We ran vdW-DF on a sheet of MnZnCl4 [C2/m] (2 monolayers) and found that its magnetic moment is 0.83 μ_B/atom.